Simulation summary

HSE06 hybrid DFT gives a two-dimensional (2D) nanosheet of PbI<sub>2</sub> [P3m1, trigonal] (layer count 1) an electron affinity χ of 3.59 eV.
HSEsol predicts that a neutral Te vacancy in a sheet of InSiTe3 (30-atom cell) (remark: doubtful) has an electron affinity χ of 4.25 eV.
HSE06 hybrid DFT gives the Cu<sub>2</sub>MgSiS<sub>4</sub> (100) surface [I-42m, tetragonal] (10.8 Å thick film) an electron affinity χ of 4.21 eV.
r2SCAN+D4 predicts that the Ba<sub>2</sub>SiO<sub>2</sub>S<sub>2</sub> (010) surface [P2<sub>1</sub>/m, monoclinic] (9.1 Å thick film) has an electron affinity χ of 2.08 eV.
When Se (P3121) is measured, the electron affinity is 3.7 eV. r2SCAN meta-GGA predicts that the Se (111) surface [Pm-3m, cubic] (9.7 Å thick film) has an electron affinity χ of 6.12 eV.
r2SCAN meta-GGA gives the (001) surface of MgY2F8 [C2/m] (12.9 Å film) an electron affinity χ of 0.89 eV.
N12-SX predicts that the HfRb<sub>2</sub>F<sub>6</sub> (11-20) surface [P-3m1, trigonal] (9.1 Å thick film) has an electron affinity χ of 1.81 eV.
HSE12 gives the IrCuS<sub>2</sub> (100) surface [P2<sub>1</sub>/m, monoclinic] (11.8 Å thick film) an electron affinity χ of 3.97 eV.
HSE06 hybrid DFT gives the (110) surface of BaGaTaO5 [C2/c] (10.7 Å film) an electron affinity χ of 1.08 eV.
HSE06 hybrid DFT gives the BaTeS<sub>3</sub> (001) surface [Pnma, orthorhombic] (11.0 Å thick film) an electron affinity χ of 2.55 eV.
HSE06+D3 gives a sheet of NiO2 [R-3m] (3 layers) an electron affinity χ of 6.84 eV.
rVV10 predicts that a two-dimensional (2D) nanosheet of TeAsI [P2<sub>1</sub>/m, monoclinic] (3-layer) has an electron affinity χ of 4.62 eV.
r2SCAN meta-GGA gives the CdFrI<sub>3</sub> (110) surface [C2/m, monoclinic] (17.4 Å thick film) an electron affinity χ of 2.80 eV.
BEEF-vdW predicts that the (010) surface of AgZnInSe3 [Cm] (8.3 Å film) has an electron affinity χ of 4.57 eV.
r2SCAN meta-GGA predicts that the (100) surface of NbAsO5 [P4/n] (6.6 Å film) has an electron affinity χ of 5.21 eV.
HSE06 hybrid DFT predicts that a (100)-cut slab of Bi<sub>2</sub>CsF<sub>7</sub> (around 7 Å in thickness, indices relative to the ordered structure's axes) has an electron affinity χ of 2.32 eV.
r2SCAN meta-GGA predicts that the BiInTe (010) surface [Pnma, orthorhombic] (6.7 Å thick film) has an electron affinity χ of 3.87 eV.
HSE06 hybrid DFT predicts that the ilmenite-type SnCaO<sub>3</sub> (10-11) surface (9.1 Å thick film) has an electron affinity χ of 2.22 eV.
r2SCAN meta-GGA gives the (100) surface of CaTiF6 [C2/m] (8.2 Å film) an electron affinity χ of 4.65 eV.
HSE06 hybrid DFT predicts that the Ga<sub>2</sub>In<sub>3</sub>P<sub>4</sub>Sb (010) surface [Cm, monoclinic] (4.1 Å thick film) has an electron affinity χ of 3.37 eV.
DFT (PBEsol) predicts that the (11-20) surface of Cs3RbK2Sb2 [P3m1] (6.1 Å film) has an electron affinity χ of 1.72 eV.
HSE06 hybrid DFT predicts that the ordered In<sub>0.2</sub>Al<sub>0.8</sub>Sb (100) surface [I-4m2, tetragonal] (8.8 Å thick film) has an electron affinity χ of 3.91 eV.
HSE06 hybrid DFT predicts that the Zr<sub>2</sub>N<sub>2</sub>Te (11-20) surface [P6<sub>3</sub>/mmc, hexagonal] (7.3 Å thick film) has an electron affinity χ of 4.30 eV.
sX-LDA gives a sheet of InSb3S6 [Cmc21] (2 layers) an electron affinity χ of 4.64 eV.